rev-vdW-DF2 run on elementary step CH3CNCH3* → CH3CNCH2* + H* on the Al/Cu-terminated θ-CuAl2(101) surface finished: length of the breaking C-H bond in the transition state = 1.79 Å, abs(ν_imag) at the TS, rigid slab = 630 cm^-1, net Bader charge on the adsorbate in the activated complex = -1.66 e, zero-point energy correction to the forward activation energy = -0.17 eV
rev-vdW-DF2 run on reaction Rh(C2H4)2(acac)* → Rh(CH3C(O)CHC(CH2)O)(C2H4)2* + H* on Rh(111) precovered with 1.3 acac per nm², 1.57 nm² cell, acac: acetylacetonate finished: length of the breaking C-H bond in the transition state = 1.44 Å, abs(ν_imag) at the TS, rigid slab = 769 cm^-1, net Bader charge on the adsorbate in the activated complex = -0.28 e, zero-point energy correction to the forward activation energy = -0.13 eV
rev-vdW-DF2 run on *CH3CH(CH3)OH → *CH3C(CH3)OH + *H on Mo(110) predosed with chlorine to 8.0 atoms nm⁻², 1.12 nm² cell (remark: the layer rearranges into a higher form than its reference, and a lower one may exist; the barrier may be too low, as DFT didn't follow the whole path) finished: length of the breaking C-H bond in the transition state = 1.86 Å, abs(ν_imag) at the TS, rigid slab = 601 cm^-1, net Bader charge on the adsorbate in the activated complex = 0.08 e, zero-point energy correction to the forward activation energy = -0.21 eV
rev-vdW-DF2 run on the reaction CH3C(CH2)NH2* → CH3C(CH)NH2* + H* on Co/Si-terminated CoSi2(110) finished: length of the breaking C-H bond in the transition state = 1.69 Å, abs(ν_imag) at the TS, rigid slab = 762 cm^-1, net Bader charge on the adsorbate in the activated complex = -1.44 e, zero-point energy correction to the forward activation energy = -0.15 eV
rev-vdW-DF2 run on reaction Ni(tmeda)Cl2* → Ni(CH3N(CH2)CH2CH2N(CH3)CH3)Cl2* + H* on Ni/Si-terminated NiSi(111) precovered with 3.9 I per nm², 1.54 nm² cell, tmeda: tetramethylethylenediamine (remark: the barrier may be too high, as the path starts above the reactants' lowest state; the barrier may be too low, as DFT didn't follow the whole path) finished: length of the breaking C-H bond in the transition state = 1.68 Å, abs(ν_imag) at the TS, rigid slab = 601 cm^-1, net Bader charge on the adsorbate in the activated complex = -0.64 e, zero-point energy correction to the forward activation energy = -0.16 eV
rev-vdW-DF2 run on *CH3CH2I → *CH3CHI + *H on Ru(0001) predosed with iodine to 4.9 atoms nm⁻², 1.02 nm² cell finished: length of the breaking C-H bond in the transition state = 1.52 Å, abs(ν_imag) at the TS, rigid slab = 963 cm^-1, net Bader charge on the adsorbate in the activated complex = -0.10 e, zero-point energy correction to the forward activation energy = -0.18 eV
rev-vdW-DF2 run on conversion of adsorbed CC(O)CCHO and adsorbed oxygen into adsorbed CC(O)CCO and adsorbed OH on Ir(100) (remark: a much lower path may exist) finished: length of the breaking C-H bond in the transition state = 1.25 Å, transition-state H–O distance for the bond being formed = 1.30 Å, abs(ν_imag) at the TS, rigid slab = 641 cm^-1, net Bader charge on the adsorbate in the activated complex = -1.11 e, zero-point energy correction to the forward activation energy = -0.15 eV
rev-vdW-DF2 run on Ni(CH2CHCH2)2* → Ni(CH2CHCH2)(CH2CHCH)* + H* on Al/Ni-terminated NiAl(110) with 5.3 preadsorbed C2H5 per nm², 0.94 nm² cell (remark: the layer has a lower arrangement that the search missed; the layer rearranges into a higher form than its reference, and a lower one may exist) finished: length of the breaking C-H bond in the transition state = 1.71 Å, abs(ν_imag) at the TS, rigid slab = 703 cm^-1, net Bader charge on the adsorbate in the activated complex = -1.19 e, zero-point energy correction to the forward activation energy = -0.17 eV